Task: estimate the r2SCAN+rVV10 result for the etch step (*Ge)3Ge(CH3) + H2O(g) → (*Ge)2Ge(CH3)(OH) + *GeH (H2O breaking the Ge-Ge back bond) on H-covered Ge(111) with one adatom bound to each topmost Ge (in-plane cell area of 1.25 nm²).
Answer: Ge-O distance at the transition state (a bond that the reaction forms) 1.93 Å, Ge-H distance at the transition state (a bond that the reaction forms) 1.72 Å, O-H distance at the transition state (a bond that the reaction breaks) 1.24 Å, Ge-Ge distance at the transition state (a bond that the reaction breaks) 3.52 Å and lower bound on the transition state's imaginary frequency 686 cm-1